Computed values

With rev-vdW-DF2, we obtain for the reaction Ni(CO)* → Ni* + CO* on Ni-terminated δ-Ni2Si(100) (axes b < a < c) precovered with 5.7 CO per nm² (surface cell area 1.05 nm²) (remark: this method missed its lab check on clean surfaces' barriers; the surface itself rearranges; no saddle, and the path may rise further) an energy of the proposed path's top above the adsorbed reactant of 0.86 eV.
With RPBE//rev-vdW-DF2, we obtain for the O3* → O2* + O* step on the (111) facet of Ir precovered with 1.9 hfac per nm² (1.61 nm² cell, hfac: hexafluoroacetylacetonate) (remark: the layer rearranges into a higher form than its reference, and a lower one may exist; an adsorbed state may be short-lived; it may split as it lands; no saddle, as the path falls straight to the products; the top lies below the separated reactants or products) an energy of the proposed path's top above the adsorbed reactant of -0.25 eV.